Calculations on the (112) surface of Ba2RhPd (Cm) with r²SCAN yield a specific surface energy of 0.6 J/m2.
With r²SCAN+U+rVV10, we obtain for the Ti₂Ge₂F₁₅ (112̄1) surface (P3, #143) (remark: perhaps lowered by a distortion) a specific surface energy of 0.2 J/m2.
Calculations on the (130) surface of TiRuO4 (Cmmm) with r²SCAN yield a specific surface energy of 1.2 J/m2.
With r²SCAN, we obtain for the ordered Sr₀.₅Ca₀.₅CO₃ (1 0 2) surface (Pmc2₁, #26) (remark: may be polar) a specific surface energy of 0.7 J/m2.
With r²SCAN+rVV10, we obtain for the ReSeS (1 1 1) surface (F4̄3m, #216) (remark: may be polar) a specific surface energy of 1.3 J/m2.
Calculations on the Sc₅Hf₂Ta₃Os₁₀ (1 0 1) surface (I4/mmm, #139) with r²SCAN yield a specific surface energy of 2.9 J/m2.
Calculations on the ZnGa₂SiAs₄ (1 0 1) surface (I4̄2m, #121) with r²SCAN+rVV10 yield a specific surface energy of 1.1 J/m2.
Calculations on the Th₅Si₄ (101̄0) surface (P6/mmm, #191) with r²SCAN yield a specific surface energy of 1.4 J/m2.